Simulation summary

Ba6Ag5Te9 (No. 8); DFT-r2SCAN; formation energy: -1.27 eV per atom
ScIn(PO4)2 (No. 119); DFT-HSE06; theoretical band gap: 5.95 eV
Cu7TiTa7TcN16 (C2/m), (20-1) surface; DFT-r2SCAN; surface energy: 1.13 J/m²
Mn4Co4Rh4SnSb3 (No. 215), neutral V(Co), Co-rich regime; DFT-r2SCAN; formation energy: -0.12 eV
Ga3Te2S (No. 12); DFT-HSE06; theoretical band gap: 1.20 eV
MgAlVO4 (P4122), (001) surface; DFT-r2SCAN; adsorption energy of whole NH3 in r2SCAN: -0.78 eV
LiScZr15O31(2-11) slab (No. 1); DFT-r2SCAN (remark: may be polar); surface energy: 1.47 J/m²
Sc2O2Te (No. 11); DFT-r2SCAN; shear modulus: 39 GPa; Young's modulus: 103 GPa
ThZr5C4N2 (No. 11); DFT-r2SCAN; formation energy: -1.26 eV per atom
K2HfO2(O2) (No. 15); DFT-r2SCAN; density: 4.61 g/cm³; cohesive energy: 5.12 eV/atom
La4Bi2O9 (No. 1); DFT-r2SCAN; volume: 19.9 Å³ per atom
Zr2ON2(110) slab (No. 62); DFT-PBEsol; ionization potential: 5.48 eV